SOGGA11 predicts that a substitutional tellurium impurity at the sulfur site (next to 1 Cu and 3 Ti) in Cu2Ti3CrS8 (R-3m) (1 in every 16 substituted) (remark: not the ground state; doubtful) has a spin polarization around the Fermi energy of -0.89 % and a cell spin magnetic moment of 5.387 μ_B.
HSE12s predicts that a neutral vacancy on the aluminum sublattice in WMnFeAl (F-43m) (32-atom host supercell) has a DOS within ~0.4 eV of E_F of 0.369 states/eV per atom, a spin polarization around the Fermi energy of -10.46 %, a cell spin magnetic moment of 42.91 μ_B and a largest on-site spin moment of 3.813 μ_B.
DFT (PBEsol) gives a (100)-oriented surface of Ta3Al2 (P4/mbm) (17.3 Å thick) an E_surf of 2.85 J/m^2.
r2SCAN meta-GGA gives a neutral Zn-on-Cd antisite in a sheet of CdZn2Se3 (36-atom cell) an electron affinity (EA) of 3.82 eV.